According to harmonic transition-state theory on optB88-vdW//rev-vdW-DF2, the reaction NH3* + I* → NH2* + HI* on Mo(321) (remark: the same calculation in rev-vdW-DF2 missed its lab check on barriers) has a log10(k<sub>f</sub>/s⁻¹) at 200 °C, per site at unit coverages of -1.6, a log10(k<sub>f</sub>/s⁻¹) at 300 °C, per site at unit coverages of 0.8, a log10(k<sub>f</sub>/s⁻¹) at 400 °C, per site at unit coverages of 2.5 and a lg(k<sub>rev</sub>/s⁻¹) at 300 °C, site-normalised, unit coverages of 10.4.
At the harmonic transition-state theory on optB88-vdW//rev-vdW-DF2 level, the reaction Ru(C6H6)(chd)* → Ru(cyclo[CCHCHCHCHCH])(chd)* + H* on Ru(0001) precovered with 3.8 NH per nm² (1.59 nm² cell, chd: 1,3-cyclohexadiene) (remark: the same calculation in rev-vdW-DF2 missed its lab check on clean surfaces' barriers; may be too fast, as any rise to the separated fragments isn't counted) shows a log10 of the rate constant of the forward reaction in s⁻¹ at 200 °C of 6.3, a log10 of the rate constant of the forward reaction in s⁻¹ at 300 °C of 7.5 and a log10 of the rate constant of the forward reaction in s⁻¹ at 400 °C of 8.3.
At the harmonic transition-state theory on RPBE//rev-vdW-DF2 level, CH<sub>3</sub>NC* → CH<sub>2</sub>NC* + H* on Rh(111) shows a log10 of the rate constant of the forward reaction in s⁻¹ at 200 °C of -0.8, a log10 of the rate constant of the forward reaction in s⁻¹ at 300 °C of 1.2, a log10 of the rate constant of the forward reaction in s⁻¹ at 400 °C of 2.7 and a lg(k<sub>rev</sub>/s⁻¹) at 300 °C, site-normalised, unit coverages of 3.6.
At the harmonic transition-state theory on r2SCAN+rVV10//rev-vdW-DF2 level, CO* dissociation to C* and O* on the Ir(211) surface in the presence of preadsorbed oxygen (3.7 atoms/nm²) (1.09 nm² surface supercell) (remark: the same calculation in rev-vdW-DF2 missed its lab check on clean surfaces' barriers) shows a log10 of the rate constant of the forward reaction in s⁻¹ at 200 °C of -16.3, a log10 of the rate constant of the forward reaction in s⁻¹ at 300 °C of -11.4, a log10 of the rate constant of the forward reaction in s⁻¹ at 400 °C of -7.9, a lg(k<sub>rev</sub>/s⁻¹) at 300 °C, site-normalised, unit coverages of 5.9 and a log10 of the reactive sticking coefficient at 300 °C, neglecting site blocking by the layer of -8.0.